{"compound": "amorphous multicomponent oxide with In, Ga and Zn cations in a mole ratio of 2:1:1", "system": "O atom (neighbours In at 2.08 Å (which has 6 O), In at 2.16 Å (5 O), In at 2.26 Å (5 O), In at 2.26 Å (6 O)), quenched structure 3, no defects, broadening of 1 eV, energy axis shifted so the ZnO peak matches experiment", "method": "r2SCAN with half a core hole", "remark": "such values missed their lab check; a learned potential made the glass", "onset of the O K-edge absorption (where the cross-section reaches 0.25 Mb) [eV]": 531.23, "centroid of the O K-edge absorption (over 528 to 548 eV) [eV]": 538.38, "peak energy of the O K-edge absorption (1st of 3 peaks) [eV]": 533.0, "peak energy of the O K-edge absorption (2nd of 3 peaks) [eV]": 538.4, "peak energy of the O K-edge absorption (3rd of 3 peaks) [eV]": 541.5}
{"compound": "a-InGaZnO4 model prepared by cooling at 3 K/ps", "system": "O atom (of a hydroxyl; neighbours Zn at 1.97 Å (which has 4 O), Zn at 2.05 Å (4 O), In at 2.23 Å (6 O); H at 0.988 Å; 0.99 Å from the defect) at interstitial H (charge +1; as a hydroxyl; nearest metals In at 2.3 Å, Zn at 2.4 Å, Zn at 2.4 Å, Ga at 2.7 Å and In at 2.8 Å), spectral broadening 1 eV, measured ZnO peak used as the energy calibration standard", "method": "LAK with a full core hole on r2SCAN geometries", "remark": "such values missed their lab check; a learned potential made the glass; includes a lasting rearrangement of the glass", "onset of the O K-edge absorption (where the cross-section reaches 0.25 Mb) [eV]": 533.75, "centroid of the O K-edge absorption (over 528 to 548 eV) [eV]": 539.51, "peak energy of the O K-edge absorption (1st of 2 peaks) [eV]": 537.5, "peak energy of the O K-edge absorption (2nd of 2 peaks) [eV]": 539.2}
{"compound": "amorphous multicomponent oxide with In, Ga and Zn cations in a mole ratio of 1:3:2", "system": "mean spectrum of 8 random O atoms, quenched structure 1, no defects, broadening of 1 eV, energy axis shifted so the ZnO peak matches experiment", "method": "r2SCAN with a full core hole", "remark": "such values missed their lab check; a learned potential made the glass", "onset of the O K-edge absorption (where the cross-section reaches 0.25 Mb) [eV]": 532.17, "centroid of the O K-edge absorption (over 528 to 548 eV) [eV]": 538.76, "peak energy of the O K-edge absorption (1st of 2 peaks) [eV]": 534.9, "peak energy of the O K-edge absorption (2nd of 2 peaks) [eV]": 539.9}
{"compound": "amorphous multicomponent oxide with In, Ga and Zn cations in a mole ratio of 4:1:1", "system": "mean spectrum of 8 random O atoms, quenched structure 2, no defects, broadening of 1 eV, energy axis shifted so the ZnO peak matches experiment", "method": "LAK with a full core hole on r2SCAN geometries", "remark": "such values missed their lab check; a learned potential made the glass", "onset of the O K-edge absorption (where the cross-section reaches 0.25 Mb) [eV]": 531.78, "centroid of the O K-edge absorption (over 528 to 548 eV) [eV]": 538.41, "peak energy of the O K-edge absorption (1st of 2 peaks) [eV]": 534.6, "peak energy of the O K-edge absorption (2nd of 2 peaks) [eV]": 536.6}
{"compound": "amorphous In-Ga oxide (In:Ga = 1:1)", "system": "O atom (of a hydroxyl; neighbours Ga at 1.93 Å (which has 5 O), In at 2.12 Å (5 O); H at 0.993 Å; 0.99 Å from the defect) at interstitial H (charge +1; as a hydroxyl; nearest metals Ga at 2.4 Å, In at 2.6 Å, In at 2.6 Å, In at 2.9 Å and In at 3.2 Å), 1 eV broadening, energy scale calibrated to ZnO's measured peak", "method": "r2SCAN with half a core hole", "remark": "such values missed their lab check; a learned potential made the glass", "onset of the O K-edge absorption (where the cross-section reaches 0.25 Mb) [eV]": 533.07, "centroid of the O K-edge absorption (over 528 to 548 eV) [eV]": 540.27, "peak energy of the O K-edge absorption (1st of 2 peaks) [eV]": 539.6, "peak energy of the O K-edge absorption (2nd of 2 peaks) [eV]": 546.2}
{"compound": "amorphous multicomponent oxide with In, Ga and Zn cations in a mole ratio of 10:1:1", "system": "O atom (neighbours Ga at 1.87 Å (which has 5 O), In at 2.09 Å (6 O), In at 2.19 Å (5 O)), quenched structure 3, no defects, broadening of 1 eV, energy axis shifted so the ZnO peak matches experiment", "method": "r2SCAN with a full core hole", "remark": "such values missed their lab check; a learned potential made the glass", "onset of the O K-edge absorption (where the cross-section reaches 0.25 Mb) [eV]": 531.68, "centroid of the O K-edge absorption (over 528 to 548 eV) [eV]": 538.51, "peak energy of the O K-edge absorption (1st of 2 peaks) [eV]": 534.3, "peak energy of the O K-edge absorption (2nd of 2 peaks) [eV]": 539.2}
{"compound": "amorphous multicomponent oxide with In, Ga and Zn cations in a mole ratio of 4:2:3", "system": "O atom (neighbours In at 2.16 Å (which has 5 O), In at 2.17 Å (6 O), In at 2.20 Å (6 O), In at 2.26 Å (6 O)), quenched structure 2, no defects, broadening of 1 eV, energy axis shifted so the ZnO peak matches experiment", "method": "r2SCAN with a full core hole", "remark": "such values missed their lab check; a learned potential made the glass", "onset of the O K-edge absorption (where the cross-section reaches 0.25 Mb) [eV]": 531.54, "centroid of the O K-edge absorption (over 528 to 548 eV) [eV]": 538.38, "peak energy of the O K-edge absorption (1st of 2 peaks) [eV]": 533.4, "peak energy of the O K-edge absorption (2nd of 2 peaks) [eV]": 538.7}
{"compound": "amorphous multicomponent oxide with In, Ga and Zn cations in a mole ratio of 2:1:2", "system": "O atom (of a hydroxyl; neighbours Zn at 2.11 Å (which has 4 O), In at 2.28 Å (5 O), In at 2.48 Å (5 O); H at 0.982 Å; 0.98 Å from the defect) at interstitial H (charge +1; as a hydroxyl; nearest metals In at 2.5 Å, Zn at 2.7 Å, In at 2.8 Å, Ga at 2.9 Å and In at 3.1 Å), spectral broadening 1 eV, measured ZnO peak used as the energy calibration standard", "method": "r2SCAN with a full core hole", "remark": "such values missed their lab check; a learned potential made the glass", "onset of the O K-edge absorption (where the cross-section reaches 0.25 Mb) [eV]": 532.63, "centroid of the O K-edge absorption (over 528 to 548 eV) [eV]": 539.17, "peak energy of the O K-edge absorption (1st of 5 peaks) [eV]": 534.1, "peak energy of the O K-edge absorption (2nd of 5 peaks) [eV]": 537.2, "peak energy of the O K-edge absorption (3rd of 5 peaks) [eV]": 539.7, "peak energy of the O K-edge absorption (4th of 5 peaks) [eV]": 544.3}
{"compound": "amorphous In-Ga-Zn oxide (In:Ga:Zn = 1:2:1)", "system": "O atom (neighbours Ga at 1.83 Å (which has 4 O), Zn at 1.95 Å (4 O), In at 2.21 Å (6 O), Zn at 2.26 Å (4 O); 2.95 Å from the defect) at an O vacancy (charge 0; the missing O was bonded to 1 In, 1 Ga and 1 Zn; nearest metals Ga at 1.6 Å, Zn at 1.8 Å, In at 2.0 Å, Zn at 3.4 Å and Ga at 3.5 Å), 1 eV broadening, energy scale calibrated to ZnO's measured peak", "method": "LAK with a full core hole on r2SCAN geometries", "remark": "such values missed their lab check; a learned potential made the glass", "onset of the O K-edge absorption (where the cross-section reaches 0.25 Mb) [eV]": 532.02, "centroid of the O K-edge absorption (over 528 to 548 eV) [eV]": 538.63, "peak energy of the O K-edge absorption (1st of 4 peaks) [eV]": 533.5, "peak energy of the O K-edge absorption (2nd of 4 peaks) [eV]": 535.2, "peak energy of the O K-edge absorption (3rd of 4 peaks) [eV]": 537.6, "peak energy of the O K-edge absorption (4th of 4 peaks) [eV]": 539.4}
{"compound": "amorphous In-Zn-O with In:Zn = 1:1", "system": "O atom (neighbours Zn at 2.02 Å (which has 3 O), Zn at 2.03 Å (5 O), In at 2.06 Å (5 O), In at 2.15 Å (5 O); 2.67 Å from the defect) at an O vacancy (charge 0; the missing O was bonded to 3 In and 1 Zn; nearest metals Zn at 1.8 Å, In at 2.0 Å, In at 2.5 Å, In at 2.7 Å and Zn at 2.8 Å), spectral broadening 1 eV, measured ZnO peak used as the energy calibration standard", "method": "LAK with a full core hole on r2SCAN geometries", "remark": "such values missed their lab check; a learned potential made the glass", "onset of the O K-edge absorption (where the cross-section reaches 0.25 Mb) [eV]": 531.58, "centroid of the O K-edge absorption (over 528 to 548 eV) [eV]": 538.59, "peak energy of the O K-edge absorption (1st of 4 peaks) [eV]": 533.3, "peak energy of the O K-edge absorption (2nd of 4 peaks) [eV]": 535.2, "peak energy of the O K-edge absorption (3rd of 4 peaks) [eV]": 538.4, "peak energy of the O K-edge absorption (4th of 4 peaks) [eV]": 543.6}
{"compound": "amorphous In-Zn-O with In:Zn = 1:3", "system": "O atom (neighbours Zn at 1.94 Å (which has 4 O), Zn at 2.00 Å (4 O), In at 2.12 Å (6 O), In at 2.15 Å (6 O)), quenched structure 4, no defects, broadening of 1 eV, energy axis shifted so the ZnO peak matches experiment", "method": "r2SCAN with half a core hole", "remark": "such values missed their lab check; a learned potential made the glass", "onset of the O K-edge absorption (where the cross-section reaches 0.25 Mb) [eV]": 532.26, "centroid of the O K-edge absorption (over 528 to 548 eV) [eV]": 538.79, "peak energy of the O K-edge absorption (1st of 2 peaks) [eV]": 534.4, "peak energy of the O K-edge absorption (2nd of 2 peaks) [eV]": 538.6}
{"compound": "amorphous multicomponent oxide with In, Ga and Zn cations in a mole ratio of 3:1:1", "system": "O atom (neighbours Ga at 1.86 Å (which has 4 O), In at 2.09 Å (5 O), In at 2.17 Å (6 O), In at 2.60 Å (6 O)), quenched structure 3, no defects, broadening of 1 eV, energy axis shifted so the ZnO peak matches experiment", "method": "r2SCAN with half a core hole", "remark": "such values missed their lab check; a learned potential made the glass", "onset of the O K-edge absorption (where the cross-section reaches 0.25 Mb) [eV]": 531.84, "centroid of the O K-edge absorption (over 528 to 548 eV) [eV]": 538.74, "peak energy of the O K-edge absorption (1st of 4 peaks) [eV]": 534.5, "peak energy of the O K-edge absorption (2nd of 4 peaks) [eV]": 538.0, "peak energy of the O K-edge absorption (3rd of 4 peaks) [eV]": 540.4, "peak energy of the O K-edge absorption (4th of 4 peaks) [eV]": 543.8}
{"compound": "amorphous In-Ga-O with In:Ga = 3:1", "system": "O atom (neighbours Ga at 2.01 Å (which has 5 O), In at 2.18 Å (6 O), In at 2.18 Å (5 O), In at 2.19 Å (6 O); 3.07 Å from the defect) at an O vacancy (charge +2; the missing O was bonded to 3 In and 1 Ga; nearest metals Ga at 1.9 Å, In at 2.3 Å, In at 2.5 Å, In at 2.5 Å and In at 3.4 Å), spectral broadening 1 eV, measured ZnO peak used as the energy calibration standard", "method": "r2SCAN with half a core hole", "remark": "such values missed their lab check; a learned potential made the glass; includes a lasting rearrangement of the glass", "onset of the O K-edge absorption (where the cross-section reaches 0.25 Mb) [eV]": 531.83, "centroid of the O K-edge absorption (over 528 to 548 eV) [eV]": 538.74, "peak energy of the O K-edge absorption (1st of 2 peaks) [eV]": 534.0, "peak energy of the O K-edge absorption (2nd of 2 peaks) [eV]": 539.5}